Relaxed structures from a DFT study of the etch step (*N)2(*NH)Zr(NH2) + HCl(g) → (*N)2(*NH)ZrCl + NH3(g) (HCl replacing NH2; Zr in place of the reacting Si atom; the site also has a dative bond to *NH) on β-Si3N4(0001) with 6.0 NH2 and 6.0 NH per nm²

They can include metastable forms, forms that only their symmetry keeps from distorting, and reference structures, such as a clean host or a free molecule. Many lattices were held, and may come from another functional. Learned potentials proposed many of the starting structures, and made any amorphous part.

A slab (1 Cl, 46 H, 69 N, 44 Si and 1 Zr atoms), relaxed in r2SCAN+rVV10 with the first 60 atoms held:
161
Lattice="13.1581 0 0 -6.5791 11.3953 0 0 0 25" pbc="T T F"
H 10.907 0.976 6
H 6.859 1.361 6
H 1.971 1.461 6
H 4.328 4.775 6
H 0.28 5.159 6
H 8.55 5.26 6
H -2.251 8.573 6
H 6.859 8.958 6
H 1.971 9.058 6
H 4.546 1.866 6.36
H -0.657 2.727 6.36
H 9.269 3.005 6.359
H -2.033 5.664 6.36
H 5.922 6.525 6.36
H 2.689 6.803 6.359
H 4.546 9.463 6.36
H -0.657 10.323 6.36
H -3.89 10.602 6.359
N 8.772 0 7.197
Si 10.487 0.212 7.197
Si 7.731 1.379 7.197
Si 1.52 2.207 7.197
N -0.203 2.392 7.197
N 4.609 2.426 7.197
N 8.752 2.779 7.197
N 2.193 3.798 7.197
Si 3.908 4.011 7.197
Si 1.152 5.177 7.197
Si 8.099 6.006 7.197
N -1.97 6.225 7.197
N 6.376 6.191 7.197
N 2.173 6.577 7.197
N -4.386 7.597 7.197
Si -2.672 7.809 7.197
Si 7.731 8.975 7.197
Si 1.52 9.804 7.197
N -0.203 9.989 7.197
N 4.609 10.023 7.197
N -4.406 10.375 7.197
N 4.386 0 8.649
N 10.985 1.02 8.649
N 1.97 1.372 8.649
N 6.783 1.406 8.649
Si 5.059 1.591 8.649
Si -1.152 2.42 8.649
Si 9.251 3.586 8.649
N -2.193 3.799 8.649
N 4.406 4.818 8.649
N 0.203 5.205 8.649
N 8.549 5.171 8.649
Si -1.52 5.389 8.649
Si 5.427 6.218 8.649
Si 2.672 7.384 8.649
N 4.386 7.597 8.649
N -2.173 8.617 8.649
N 1.97 8.969 8.649
N 6.782 9.003 8.649
Si 5.059 9.188 8.649
Si -1.152 10.017 8.649
Si -3.908 11.183 8.649
N -4.356 10.307 10.049
N 8.768 0.023 10.13
Si 10.491 0.219 10.108
Si 7.73 1.412 10.112
Si 1.505 2.206 10.101
N -0.222 2.398 10.105
N 4.611 2.414 10.093
N 8.754 2.813 10.109
Si 3.914 4.004 10.117
Si 1.159 5.189 10.12
Si 8.08 5.991 10.107
N -1.947 6.207 10.104
N 6.359 6.196 10.099
N 2.177 6.599 10.102
N 8.77 7.576 10.14
Si -2.663 7.784 10.098
Si 7.741 8.958 10.08
Si 1.523 9.819 10.101
N -0.201 9.97 10.079
N 4.615 10.022 10.091
N 2.197 3.801 10.151
N 1.99 1.275 11.421
Si -3.857 11.161 11.447
Si 5.047 1.555 11.531
Si 5.063 9.192 11.542
Si -1.139 9.974 11.526
N 10.996 1.002 11.57
N 6.775 1.455 11.574
Si -1.132 2.407 11.601
Si 9.257 3.62 11.574
N 4.436 4.783 11.588
N 0.243 5.218 11.596
N 8.533 5.198 11.58
Si -1.479 5.382 11.574
Si 5.407 6.215 11.56
Si 2.658 7.43 11.556
N 4.384 7.611 11.616
N -2.174 8.592 11.553
N 1.966 9.011 11.564
N 6.806 9.071 11.556
N -2.158 11.349 11.57
N -2.181 3.802 11.664
N 4.336 2.317 12.909
N -2.032 6.256 12.942
N 6.431 6.322 12.92
Si 7.803 9.045 12.949
N -0.174 10.006 12.919
N -4.354 10.442 12.943
Si 10.456 0.24 13.029
Si 7.72 1.381 13.031
N -0.159 2.372 13.005
N 8.747 2.748 12.957
Si 8.109 6.064 13.027
N 2.17 6.595 12.951
Si -2.653 7.834 13.031
N 4.563 10.047 12.954
Si 3.956 4.013 13.093
Si 1.18 5.202 13.083
Si 1.512 9.817 13.052
N 8.757 0.01 13.157
N -4.382 7.67 13.203
Zr 1.828 1.907 13.376
N 2.278 3.931 13.376
H 9.511 2.674 13.633
H -2.42 5.627 13.645
H -3.546 10.298 13.558
H -0.579 10.601 13.636
H -0.5 3.079 13.663
H 2.833 6.733 13.715
H 5.937 6.682 13.742
H 4.218 9.38 13.65
H 4.745 1.918 13.755
H 6.036 10.039 14.058
N 6.711 1.371 14.44
H 5.764 4.706 14.38
N 8.644 5.242 14.441
N -2.23 8.748 14.438
N 6.792 9.412 14.42
N 10.875 1.108 14.451
H 8.415 4.26 14.523
N 4.789 4.465 14.515
N 0.14 5.163 14.461
H 11.838 1.367 14.613
H -0.539 5.902 14.573
H 1.453 8.103 14.614
H -1.247 8.907 14.62
N 1.778 9.061 14.56
H 6.379 2.254 14.814
H 6.236 8.649 14.898
H 2.667 9.099 15.047
H 4.391 5.201 15.093
H 7.337 9.941 15.103
H 7.057 0.795 15.198
H 10.4 0.826 15.298
N 2.081 1.024 15.275
H 0.625 4.974 15.329
H 8.502 5.73 15.316
H -2.694 8.42 15.277
H 2.561 0.162 15.508
Cl 4.65 7.603 15.492
H 2.109 1.603 16.11

A slab (1 Cl, 46 H, 69 N, 44 Si and 1 Zr atoms), relaxed in r2SCAN+rVV10 with the first 60 atoms held:
161
Lattice="13.1581 0 0 -6.5791 11.3953 0 0 0 25" pbc="T T F"
H 10.907 0.976 6
H 6.859 1.361 6
H 1.971 1.461 6
H 4.328 4.775 6
H 0.28 5.159 6
H 8.55 5.26 6
H -2.251 8.573 6
H 6.859 8.958 6
H 1.971 9.058 6
H 4.546 1.866 6.36
H -0.657 2.727 6.36
H 9.269 3.005 6.359
H -2.033 5.664 6.36
H 5.922 6.525 6.36
H 2.689 6.803 6.359
H 4.546 9.463 6.36
H -0.657 10.323 6.36
H -3.89 10.602 6.359
N 8.772 0 7.197
Si 10.487 0.212 7.197
Si 7.731 1.379 7.197
Si 1.52 2.207 7.197
N -0.203 2.392 7.197
N 4.609 2.426 7.197
N 8.752 2.779 7.197
N 2.193 3.798 7.197
Si 3.908 4.011 7.197
Si 1.152 5.177 7.197
Si 8.099 6.006 7.197
N -1.97 6.225 7.197
N 6.376 6.191 7.197
N 2.173 6.577 7.197
N -4.386 7.597 7.197
Si -2.672 7.809 7.197
Si 7.731 8.975 7.197
Si 1.52 9.804 7.197
N -0.203 9.989 7.197
N 4.609 10.023 7.197
N -4.406 10.375 7.197
N 4.386 0 8.649
N 10.985 1.02 8.649
N 1.97 1.372 8.649
N 6.783 1.406 8.649
Si 5.059 1.591 8.649
Si -1.152 2.42 8.649
Si 9.251 3.586 8.649
N -2.193 3.799 8.649
N 4.406 4.818 8.649
N 0.203 5.205 8.649
N 8.549 5.171 8.649
Si -1.52 5.389 8.649
Si 5.427 6.218 8.649
Si 2.672 7.384 8.649
N 4.386 7.597 8.649
N -2.173 8.617 8.649
N 1.97 8.969 8.649
N 6.782 9.003 8.649
Si 5.059 9.188 8.649
Si -1.152 10.017 8.649
Si -3.908 11.183 8.649
N -4.355 10.306 10.049
N 8.768 0.023 10.131
Si 10.491 0.219 10.108
Si 7.73 1.412 10.112
Si 1.505 2.207 10.1
N -0.222 2.399 10.106
N 4.612 2.414 10.093
N 8.754 2.813 10.109
Si 3.914 4.004 10.117
Si 1.159 5.189 10.12
Si 8.08 5.991 10.107
N -1.947 6.207 10.105
N 6.359 6.196 10.099
N 2.177 6.598 10.102
N 8.77 7.576 10.14
Si -2.663 7.784 10.098
Si 7.741 8.958 10.08
Si 1.523 9.818 10.101
N -0.201 9.97 10.078
N 4.615 10.022 10.091
N 2.197 3.801 10.151
N 1.992 1.276 11.421
Si -3.856 11.161 11.446
Si 5.048 1.556 11.532
Si 5.064 9.191 11.54
Si -1.139 9.975 11.525
N 10.997 1.001 11.571
N 6.776 1.454 11.575
Si -1.132 2.407 11.601
Si 9.257 3.62 11.574
N 4.436 4.783 11.587
N 0.243 5.217 11.596
N 8.532 5.198 11.58
Si -1.479 5.382 11.574
Si 5.407 6.215 11.56
Si 2.657 7.429 11.556
N 4.384 7.611 11.615
N -2.174 8.592 11.553
N 1.965 9.01 11.564
N 6.806 9.072 11.556
N -2.157 11.35 11.569
N -2.181 3.802 11.664
N 4.338 2.319 12.91
N -2.032 6.257 12.942
N 6.431 6.326 12.92
Si 7.804 9.047 12.949
N -0.175 10.006 12.919
N -4.351 10.443 12.942
Si 10.456 0.237 13.03
Si 7.721 1.379 13.032
N -0.16 2.372 13.006
N 8.748 2.746 12.958
Si 8.109 6.065 13.027
N 2.172 6.593 12.951
Si -2.653 7.835 13.03
N 4.563 10.043 12.953
Si 3.956 4.015 13.093
Si 1.18 5.202 13.083
Si 1.511 9.816 13.053
N 8.757 0.008 13.158
N -4.382 7.671 13.202
Zr 1.827 1.905 13.375
N 2.278 3.929 13.377
H 9.512 2.672 13.634
H -2.422 5.628 13.645
H 4.215 9.376 13.649
H -3.543 10.299 13.557
H -0.581 10.6 13.636
H -0.499 3.082 13.663
H 2.833 6.733 13.716
H 5.938 6.696 13.739
H 4.75 1.92 13.754
H 6.023 10.03 14.042
N 6.71 1.372 14.439
H 5.759 4.731 14.38
N 8.642 5.244 14.441
N -2.23 8.748 14.438
N 6.792 9.423 14.417
N 10.878 1.098 14.455
H 8.414 4.261 14.52
N 4.788 4.474 14.514
N 0.139 5.163 14.459
H 11.842 1.358 14.61
H -0.542 5.901 14.569
H 1.443 8.102 14.612
H -1.247 8.906 14.622
N 1.775 9.058 14.56
H 6.382 2.258 14.81
H 6.248 8.662 14.909
H 2.666 9.086 15.043
H 4.377 5.198 15.097
H 7.329 9.977 15.087
H 7.057 0.799 15.199
H 10.421 0.785 15.302
N 2.085 1.018 15.273
H 0.619 4.974 15.33
H 8.491 5.73 15.315
H -2.698 8.422 15.276
H 2.565 0.154 15.5
Cl 4.645 7.622 15.497
H 2.116 1.593 16.11

A slab (1 Cl, 46 H, 69 N, 44 Si and 1 Zr atoms), relaxed in r2SCAN+rVV10 with the first 60 atoms held:
161
Lattice="13.1581 0 0 -6.5791 11.3953 0 0 0 25" pbc="T T F"
H 10.907 0.976 6
H 6.859 1.361 6
H 1.971 1.461 6
H 4.328 4.775 6
H 0.28 5.159 6
H 8.55 5.26 6
H -2.251 8.573 6
H 6.859 8.958 6
H 1.971 9.058 6
H 4.546 1.866 6.36
H -0.657 2.727 6.36
H 9.269 3.005 6.359
H -2.033 5.664 6.36
H 5.922 6.525 6.36
H 2.689 6.803 6.359
H 4.546 9.463 6.36
H -0.657 10.323 6.36
H -3.89 10.602 6.359
N 8.772 0 7.197
Si 10.487 0.212 7.197
Si 7.731 1.379 7.197
Si 1.52 2.207 7.197
N -0.203 2.392 7.197
N 4.609 2.426 7.197
N 8.752 2.779 7.197
N 2.193 3.798 7.197
Si 3.908 4.011 7.197
Si 1.152 5.177 7.197
Si 8.099 6.006 7.197
N -1.97 6.225 7.197
N 6.376 6.191 7.197
N 2.173 6.577 7.197
N -4.386 7.597 7.197
Si -2.672 7.809 7.197
Si 7.731 8.975 7.197
Si 1.52 9.804 7.197
N -0.203 9.989 7.197
N 4.609 10.023 7.197
N -4.406 10.375 7.197
N 4.386 0 8.649
N 10.985 1.02 8.649
N 1.97 1.372 8.649
N 6.783 1.406 8.649
Si 5.059 1.591 8.649
Si -1.152 2.42 8.649
Si 9.251 3.586 8.649
N -2.193 3.799 8.649
N 4.406 4.818 8.649
N 0.203 5.205 8.649
N 8.549 5.171 8.649
Si -1.52 5.389 8.649
Si 5.427 6.218 8.649
Si 2.672 7.384 8.649
N 4.386 7.597 8.649
N -2.173 8.617 8.649
N 1.97 8.969 8.649
N 6.782 9.003 8.649
Si 5.059 9.188 8.649
Si -1.152 10.017 8.649
Si -3.908 11.183 8.649
N 8.769 0.019 10.135
Si 10.491 0.214 10.096
Si 7.721 1.406 10.115
Si 1.51 2.202 10.104
N -0.219 2.401 10.105
N 4.605 2.412 10.098
N 8.752 2.804 10.113
N 2.193 3.8 10.148
Si 3.91 4.004 10.108
Si 1.159 5.189 10.115
Si 8.085 5.993 10.108
N -1.95 6.215 10.096
N 6.361 6.192 10.092
N 2.18 6.597 10.1
N 8.769 7.577 10.127
Si -2.671 7.792 10.095
Si 7.738 8.959 10.092
Si 1.52 9.817 10.096
N -0.203 9.981 10.087
N 4.615 10.02 10.094
N -4.357 10.31 10.055
N 1.989 1.278 11.432
N -2.177 8.604 11.545
Si -1.147 9.984 11.535
Si -3.882 11.145 11.476
N 10.995 1.017 11.556
N 6.758 1.425 11.572
Si 5.025 1.568 11.555
Si -1.135 2.43 11.589
Si 9.249 3.617 11.579
N 4.414 4.809 11.565
N 0.231 5.223 11.583
N 8.543 5.196 11.573
Si -1.492 5.393 11.562
Si 5.42 6.216 11.553
Si 2.671 7.422 11.553
N 4.393 7.611 11.64
N 1.973 9.002 11.552
N 6.807 9.064 11.558
Si 5.085 9.194 11.552
N -2.177 11.355 11.612
N -2.188 3.811 11.652
N 8.729 2.735 12.949
N -2.019 6.267 12.934
N 6.44 6.257 12.914
N -0.154 9.971 12.925
N 4.561 10.055 12.945
Si 10.424 0.202 12.95
Si 7.691 1.385 13.037
N -0.204 2.392 13.031
N 4.352 2.368 12.951
Si 8.127 6.061 13.028
N 2.16 6.601 12.957
Si -2.674 7.836 13.009
Si 7.727 9.029 13.029
Si 1.535 9.801 13.025
N -4.425 10.451 12.973
Si 3.919 4.062 13.054
Si 1.155 5.213 13.067
N 8.747 0.01 13.152
N -4.379 7.672 13.152
N 2.241 3.925 13.336
Zr 1.831 1.906 13.39
H -0.422 3.23 13.589
H -2.446 5.635 13.614
H 2.92 6.56 13.635
H 6.06 6.866 13.636
H 4.131 9.412 13.612
H -3.644 10.359 13.627
H 4.977 2.112 13.74
H -0.67 10.279 13.738
H 9.204 2.958 13.824
H 11.943 1.539 14.102
N 11.089 0.996 14.441
N 6.669 1.508 14.431
N 4.551 4.852 14.44
N 0.116 5.141 14.438
N -2.216 8.713 14.442
N 6.745 8.926 14.438
H 5.549 4.985 14.527
N 8.688 5.329 14.465
N 2.099 9.034 14.461
H -0.608 5.83 14.566
H 6.073 9.653 14.627
H 1.815 8.084 14.653
H -1.25 8.627 14.73
H 8.498 4.407 14.841
H 6.414 0.628 14.864
H 10.434 1.628 14.998
H 11.41 0.294 15.104
H 7.163 2.04 15.156
H 8.925 5.952 15.223
H -2.816 8.502 15.231
N 1.9 1.073 15.303
H 4.146 4.532 15.311
H 0.551 4.87 15.309
H 7.2 8.602 15.28
H 2.086 9.614 15.29
H 1.906 0.09 15.547
H 1.967 1.603 16.166
Cl 9.235 2.617 16.2
